- In3GaSe3S (P3m1): PBE+D3(BJ) unit cell dimension a 3.919 Å, c 16.42 Å, calculated density 5.194 g/cm^3, average nearest-neighbor distance ⟨dNN⟩ 2.582 Å, shortest S–neighbor distance in the first coordination shell 2.542 Å, d_max from S to its first coordination shell 2.542 Å
- TiN, at 10 GPa: PBE unit cell dimension a 4.202 Å, calculated density 5.540 g/cm^3, average nearest-neighbor distance ⟨dNN⟩ 2.101 Å, mean distance between the titanium site and the 6 closest atoms 2.101 Å; vs experimental value: TiN (Fm-3m) at ambient pressure: a = 4.242 Å (X-ray diffraction); TiN (cubic, Fm-3m) at ambient pressure: density 5.4 g/cm³ (293 K)
- Zn3Ge3P4F4 (Imm2), at 3 GPa: PBE unit cell dimension a 7.482 Å, b-axis length 7.494 Å, c 8.631 Å, calculated density 4.213 g/cm^3, average nearest-neighbor distance ⟨dNN⟩ 2.150 Å, shortest F–neighbor distance in the first coordination shell 2.063 Å
- In2Ga3N5 (C2), -2% uniaxial strain along [010]: PBEsol unit cell dimension a 10.49 Å, b-axis length 4.603 Å, c 7.432 Å, calculated density 6.607 g/cm^3, average nearest-neighbor distance ⟨dNN⟩ 1.988 Å, shortest Ga–neighbor distance in the first coordination shell 1.945 Å